Computed values

Hf2N3Na [P-3m1, no. 164] was studied in r²SCAN, where its heat of formation equals -1.66 eV atom⁻¹.

Within r2SCANh, AlCuMg2Se4 [I-42m, no. 121] is found to have a heat of formation of -1.15 eV atom⁻¹.

SmRh2Ge2 [P4/nmm] was studied in r²SCAN, where its heat of formation equals -0.94 eV atom⁻¹.

Ag3As6La3LiMg2 [R3, no. 146] was studied in r²SCAN, where its heat of formation equals -1.00 eV atom⁻¹.

As2O5 [P2_1/c, no. 14] was studied in r²SCAN, where its heat of formation equals -1.15 eV atom⁻¹. As measured, As2O5 (orthorhombic, P212121) has a formation enthalpy of -924.9 kJ/mol, or -1.369 eV/atom (298.15 K).

Within r2SCAN+U+rVV10, Ca2Ni3O8 [P4332] is found to have a heat of formation of -1.44 eV atom⁻¹.

Within r²SCAN, Au7Ca4Ni [Pm, no. 6] is found to have a heat of formation of -0.67 eV atom⁻¹.

As18Sn7 [R-3m, no. 166] was studied in r2SCAN+rVV10, where its heat of formation equals -0.01 eV atom⁻¹.

Within r²SCAN, AsB4N3Zr6 [P6_3/mmc, no. 194] (no spin) is found to have a heat of formation of -1.40 eV atom⁻¹.

Ga4HfTa2 [I4/mmm, no. 139] was studied in r²SCAN, where its heat of formation equals -0.35 eV atom⁻¹.

Within HSE06, BiMo4Nb7O32 [P1, no. 1] is found to have a heat of formation of -2.25 eV atom⁻¹.

Al3SbTe3 [Cm, no. 8] was studied in r2SCAN+rVV10, where its heat of formation equals -0.41 eV atom⁻¹.